[PBEsol] ZrTa2N3 (space group #164): mean density of states in a window of roughly ±0.2 eV centred on EF = 0.388 states/eV per atom
[SevenNet-l3i5 (machine-learned potential)] wurtzite CdSe (space group P63mc) (remark: without LO-TO splitting): highest phonon wavenumber at q = 0 (without LO–TO splitting) = 171 cm^-1
[HSE06@PBE] HfF2Br2 (space group #65): theoretical Eg = 3.95 eV
[PBE] NaYS2 (space group #166): lowest optical phonon frequency at Γ (imaginary shown as negative) = 119.1 cm^-1
[PBE+D3(BJ)] InGaAl2Se6 (space group #164), +1.5% biaxial strain in the (10-10) plane: atomic volume = 23.9 Å^3/atom
[PBE] PbCdSTe (space group #160): atomic volume = 27.7 Å^3/atom
[PBE] SiSn (space group #186): ΔHf = 0.16 eV/atom
[r2SCAN] In2GaP3 (space group #8), P1 order (remark: doubtful: it includes the strain energy of another functional's geometry): ΔHf = -0.39 eV/atom
[PET-OMAD-S (machine-learned potential)] InGaAlSb3 (space group #156) (remark: without LO-TO splitting): highest phonon wavenumber at q = 0 (without LO–TO splitting) = 309 cm^-1
[r2SCAN] InB2N3 (space group #8): theoretical Eg^dir = 2.862 eV
[PBE] K2WO4 (space group #12): conduction-band effective mass = 0.59 mₑ
[PBEsol] ThFe2 (space group #227), at 3 GPa: mean density of states in a window of roughly ±0.2 eV centred on EF = 1.380 states/eV per atom, spin polarisation of the electronic states near the Fermi level = -50.51 %, maximum atom-resolved spin moment = 1.568 μB
[SevenNet-l3i5 (machine-learned potential)] In2GaAlO6 (space group P-6m2), at 4 GPa: atomic volume = 11.4 Å^3/atom
[TPSS] LiInO2 (space group #141): conduction-band effective mass = 0.28 mₑ
[GFN1-xTB (tight binding)] SiGe (space group #156) (remark: doubtful: the gap is so narrow that the bands may be inverted): conduction-band effective mass = 0.24 mₑ
[LAK] L10 MnPd (space group #123), +3.6% shear strain between [100] and [001]: net magnetic moment μ = 0.00 μB per atom